Calculated properties

- Cu (Fm-3m), solute Zn on the (100) surface, unreconstructed, with the step along [011], on the vicinal (9 -1 1) surface with terraces 11.4 Å wide, one Zn per 7.6 Å of step, with Zn in place of a step-edge Cu atom: DFT-PBEsol (remark: converged only to about 0.04 eV) work function change relative to the clean surface -0.04 eV